Computed values

HfZr4 (Immm), +1% biaxial strain in the (010) plane; r2SCAN; cell length a 3.165 Å; lattice constant b 5.045 Å; lattice parameter c 14.55 Å; density 7.768 g/cm³; mean NN distance 2.970 Å; shortest Zr–X distance (X in the first shell) 2.909 Å
Sr₆Bi₃IBr₂ (C2/m, No. 12), biaxially strained by +3% in the (001) plane; PBEsol (remark: without LO-TO splitting); ω_max(Γ) 127 1/cm
Rb2MgGeTe4 (I-42m), +1.6% biaxial strain in the (100) plane, other dimensions held; r2SCAN (remark: doubtful); total (electronic + ionic) dielectric constant 8.6
CaMgS₂ (calcium magnesium sulfide) (P4/mmm, No. 123), biaxially strained by +3.6% in the (001) plane; PBEsol; volume 21.2 Å3/atom
Sc₂IrAg intermetallic (Fm-3m, No. 225); r2SCAN; density 8.981 g/cm³; mean NN distance 2.861 Å; cell length a 6.607 Å; Ag-site bond length averaged over the 8 nearest neighbours 2.861 Å
EuPtSn₂Si (europium platinum tin silicide) (I4mm, No. 107); PBEsol (remark: doubtful); average DOS within approximately ±0.2 eV of the Fermi level 0.638 states/eV per atom
Zn₃Se₂Te (P3m1, No. 156); PET-OMAD-S (machine-learned potential); C44 21.09 GPa; Poisson's ratio ν_H in the Hill approximation 0.302; aggregate compressional wave velocity V_P 4.077 km/s; S-wave velocity of the polycrystalline material 2.172 km/s; θ_D^el 249.6 K
Cd4SSe3 (R3m), +2% biaxial strain in the (0001) plane; PBEsol; minimum optical phonon frequency ω_min at the Γ point (imaginary modes negative) 28.54 1/cm
TiRu₃B (titanium ruthenium boride) (Pm-3m, No. 221); SevenNet-0 (machine-learned potential); volume 13.5 Å3/atom
MgAl₂SeS₂Te (P1, No. 1); SevenNet-0 (machine-learned potential); minimum optical phonon frequency ω_min at the Γ point (imaginary modes negative) 76.10 1/cm
RbMoF₆ (rubidium molybdenum fluoride) (R-3, No. 148); PBEsol; bulk modulus B 11 GPa
L10 NbIr; LDA; minimum optical phonon frequency ω_min at the Γ point (imaginary modes negative) 153.5 1/cm